Computed values

formula; functional; result
PtO2(100) (Pnnm)/Si(110) (Fd-3m) interface, fit 2; r2SCAN+rVV10; "work of separation 4.41 J/m²; shortest distance across 1.63 Å; interface dipole 1.88 eV"
Ni5Ge3(100) (C2)/TiN(100) (Fm-3m) interface; r2SCAN+rVV10; "work of separation 2.30 J/m²; shortest distance across 1.87 Å; contact potential 2.03 eV"